Computed values

When the (100) surface plane of CuLi₅O₄ in C2/m (film 8.9 angstroms in thickness) is calculated with WC (remark: doubtful: it includes the strain energy of another functional's geometry), the surface energy is 1.5 J/m2. We ran HISS on the (112̄0) surface plane of Co₂Fe₃Ni in P3m1 (film 3.7 angstroms in thickness) (remark: not the ground state; doubtful: it includes the strain energy of another functional's geometry) and found that its surface energy is 1.5 J/m2. We ran HSE on the (010) surface plane of As₂In₅N₂Sb in Cm (film 6.0 angstroms in thickness) (remark: doubtful: it includes the strain energy of another functional's geometry) and found that its surface energy is 0.5 J/m2. We ran HISS on the (010) surface plane of Ag₂AsS₄Tl in I222 (film 10.2 angstroms in thickness) (remark: doubtful: it includes the strain energy of another functional's geometry) and found that its surface energy is 0.2 J/m2. We ran r2SCAN+SOC on the (100) surface plane of PSiTa in P4/nmm (film 8.5 angstroms in thickness) and found that its surface energy is 2.1 J/m2. When the (110) surface plane of Co₃Ni₂Si₅ in P4/mmm (film 3.9 angstroms in thickness) is calculated with r²SCAN, the surface energy is 1.0 J/m2. We ran HSE on the (001) surface plane of ordered InGa₀.₅Al₀.₅Se₃ in C2/c (film 10.5 angstroms in thickness) and found that its surface energy is 0.3 J/m2. When the (001) surface of Sr3Si2As4 in C2/c (12.4 Å film) is calculated with r²SCAN, the surface energy is 0.5 J/m2. When the (100) surface plane of Au₂Sc₂Zn₃ in C2/m (film 8.8 angstroms in thickness) is calculated with HSE (remark: doubtful: it includes the strain energy of another functional's geometry), the surface energy is 1.4 J/m2. We ran DFT-LDA on the (112̄0) surface plane of CSZr₂ MAX phase (film 6.8 angstroms in thickness) (remark: doubtful: it includes the strain energy of another functional's geometry) and found that its surface energy is 2.6 J/m2. When the (010) surface plane of AlGaS₂Se in Cm (film 11.2 angstroms in thickness) is calculated with WC (remark: doubtful: it includes the strain energy of another functional's geometry), the surface energy is 0.4 J/m2. We ran HSE on the (100) surface plane of NTa₂Zr in P4/nmm (film 4.9 angstroms in thickness) (remark: doubtful: it includes the strain energy of another functional's geometry) and found that its surface energy is 2.6 J/m2.